Calculations on neutral Co<sub>Al</sub> (next to 6 Co and 2 Ni) in Co<sub>2</sub>NiAl<sub>3</sub> in P-3m1, No. 164 (supercell of 36 atoms) with DFT (PBE) yield a mean outward shift of the defect site's first shell of neighbours of 0.001 Å and a largest shift of a host atom of 0.031 Å.